Simulation summary

tetragonal NaAu2N (P4/mmm) / GGA-PBEsol / ΔEf: 0.35 eV per atom